Calculated properties

BaPbZnO2Br2 in Cm by DFT-r2SCAN (remark: doubtful) -> electron effective mass 0.93 electron masses
Na2Li2SrP2 in R-3m by AK13 -> electron effective mass 0.57 electron masses